1. silicon (Si) (Fd-3m), ordered alloy with Se substituting for 1 of 16 Si atoms, cell formula Si15Se, SG R3m, charge 0, tensile axis [111], other σij = 0: DFT (r2SCAN) (remark: the cell distorts with no load, and only one orientation of that was followed; a metastable form, as the cell has a lower one with no load) transverse strain perpendicular to the loading direction and to [1-10] at 1% tensile strain -0.2 %, transverse strain perpendicular to the loading direction and to [1-10] at 2.5% tensile strain -0.5 %, transverse strain perpendicular to the loading direction and to [1-10] at 5% tensile strain -0.9 %, transverse strain perpendicular to the loading direction and to [1-10] at 7.5% tensile strain -1.3 %, transverse strain perpendicular to the loading direction and to [1-10] at 10% tensile strain -1.6 %, transverse strain perpendicular to the loading direction and to [1-10] at 12.5% tensile strain -1.8 %
2. cubic CuPd (Pm-3m), under [100] uniaxial tensile stress: DFT (r2SCAN) (remark: past the first instability in r2SCAN) transverse strain along [010] at 3.1% tensile strain -1.4 %, transverse strain along [010] at 3.8% tensile strain -1.7 %, transverse strain along [010] at 4.4% tensile strain -1.9 %, transverse strain along [010] at 5% tensile strain -2.2 %, transverse strain along [010] at 5.6% tensile strain -2.5 %, transverse strain along [010] at 6.2% tensile strain -2.8 %
3. NbC (Fm-3m), in tension along [110], other stresses relaxed: DFT (r2SCAN) (remark: past the first instability in r2SCAN) transverse strain perpendicular to the loading direction and to [001] at 25% tensile strain -7.1 %, transverse strain perpendicular to the loading direction and to [001] at 27.5% tensile strain -7.6 %, transverse strain perpendicular to the loading direction and to [001] at 30% tensile strain -7.7 %, transverse strain perpendicular to the loading direction and to [001] at 32.5% tensile strain -8.1 %, transverse strain perpendicular to the loading direction and to [001] at 35% tensile strain -8.2 %, transverse strain perpendicular to the loading direction and to [001] at 37.5% tensile strain -8.4 %
4. tetragonal zirconium dioxide (ZrO2) (P4_2/nmc), tetragonal phase, tensile loading in the [110] direction, all other stress components relaxed: DFT (r2SCAN) (remark: past the first instability in r2SCAN) transverse strain perpendicular to the loading direction and to [001] at 50% tensile strain -10.6 %, transverse strain perpendicular to the loading direction and to [001] at 52.5% tensile strain -11.1 %, transverse strain perpendicular to the loading direction and to [001] at 55% tensile strain -12.5 %
5. cubic ruthenium monosilicide (RuSi) (Pm-3m), under [211] uniaxial tensile stress: DFT (r2SCAN) transverse strain along [01-1] at 1% tensile strain -0.3 %, transverse strain along [01-1] at 2.5% tensile strain -0.6 %, transverse strain along [01-1] at 5% tensile strain -1.2 %
6. Pd (Fm-3m), in tension along [111], other stresses relaxed: DFT (r2SCAN) (remark: a lower, probably false magnetic state was set aside; past the first instability in r2SCAN) transverse strain perpendicular to the loading direction and to [1-10] at 10% tensile strain -2.5 %, transverse strain perpendicular to the loading direction and to [1-10] at 12.5% tensile strain -2.8 %, transverse strain perpendicular to the loading direction and to [1-10] at 15% tensile strain -3.1 %, transverse strain perpendicular to the loading direction and to [1-10] at 17.5% tensile strain -3.4 %, transverse strain perpendicular to the loading direction and to [1-10] at 18.8% tensile strain -3.5 %, transverse strain perpendicular to the loading direction and to [1-10] at 20% tensile strain -3.6 %
7. HfB2 (P6/mmm), AlB2-type structure, in tension along [2-1-10], other stresses relaxed: DFT (r2SCAN) transverse strain along [0001] at 1% tensile strain -0.3 %, transverse strain along [0001] at 2.5% tensile strain -0.6 %, transverse strain along [0001] at 5% tensile strain -1.2 %, transverse strain along [0001] at 7.5% tensile strain -1.7 %, transverse strain along [0001] at 10% tensile strain -2.4 %
8. Ge3N4 (P63/m), β-Si3N4-type structure, in tension along [0001], other stresses relaxed: DFT (r2SCAN) transverse strain along [2-1-10] at 1% tensile strain -0.2 %, transverse strain along [2-1-10] at 2.5% tensile strain -0.5 %, transverse strain along [2-1-10] at 5% tensile strain -1.0 %, transverse strain along [2-1-10] at 7.5% tensile strain -1.5 %, transverse strain along [2-1-10] at 10% tensile strain -2.0 %, transverse strain along [2-1-10] at 12.5% tensile strain -2.6 %
9. tetragonal titania (TiO2) (P4_2/mnm), rutile-type, [001] uniaxial tension, all other stress components relaxed: DFT (r2SCAN) (remark: past the first instability in r2SCAN) transverse strain perpendicular to the loading direction and to [100] at 45% tensile strain -8.3 %
10. KTaO3 (Pm-3m), cubic perovskite structure, in tension along [110], other stresses relaxed: DFT (r2SCAN) (remark: run without spin, though a magnetic state lies lower at the highest stress; past the first instability in r2SCAN) transverse strain along [001] at 30% tensile strain -2.6 %, transverse strain along [001] at 32.5% tensile strain -2.7 %, transverse strain along [001] at 35% tensile strain -2.8 %, transverse strain along [001] at 37.5% tensile strain -2.9 %, transverse strain along [001] at 40% tensile strain -2.9 %, transverse strain along [001] at 42.5% tensile strain -3.0 %
11. NiSi2 (Fm-3m), fluorite-type structure, in tension along [111], other stresses relaxed: DFT (r2SCAN) (remark: past the first instability in r2SCAN) transverse strain perpendicular to the loading direction and to [1-10] at 27.5% tensile strain -5.7 %, transverse strain perpendicular to the loading direction and to [1-10] at 30% tensile strain -6.3 %, transverse strain perpendicular to the loading direction and to [1-10] at 32.5% tensile strain -7.2 %
12. orthorhombic platinum silicide (PtSi) (Pnma), structure type MnP, lattice parameters b < a < c, [100] tensile test under uniaxial stress conditions: DFT (r2SCAN) (remark: in r2SCAN the structure is unstable, or nearly so, even before it's strained) transverse strain perpendicular to the loading direction and to [010] at 12.5% tensile strain -1.7 %, transverse strain perpendicular to the loading direction and to [010] at 13.8% tensile strain -1.7 %, transverse strain perpendicular to the loading direction and to [010] at 15% tensile strain -1.9 %
13. W (Im-3m), ordered alloy with Zn on 1 of 16 W sites, neutral W15Zn cell of symmetry Pm-3m, in tension along [100], other stresses relaxed: DFT (r2SCAN) transverse strain perpendicular to the loading direction and to [010] at 1% tensile strain -0.3 %, transverse strain perpendicular to the loading direction and to [010] at 2.5% tensile strain -0.7 %, transverse strain perpendicular to the loading direction and to [010] at 5% tensile strain -1.4 %, transverse strain perpendicular to the loading direction and to [010] at 7.5% tensile strain -2.2 %, transverse strain perpendicular to the loading direction and to [010] at 10% tensile strain -3.0 %, transverse strain perpendicular to the loading direction and to [010] at 12.5% tensile strain -3.9 %
14. cubic yttria (Y2O3) (Ia-3), C-type structure, uniaxial tensile stress along [100]: DFT (r2SCAN) transverse strain along [010] at 15% tensile strain -4.2 %, transverse strain along [010] at 17.5% tensile strain -4.8 %
15. hexagonal titanium disilicide (TiSi2) (P6_222), C40, tension ∥ [10-10], all other σij = 0: DFT (r2SCAN) transverse strain along [-12-10] at 15% tensile strain -1.4 %
16. cubic cadmium telluride (CdTe) (F-43m), compressive loading in the [111] direction, uniaxial stress state: DFT (r2SCAN) strain perpendicular to both the compression axis and [1-10] at 24% axial shortening 7.1 %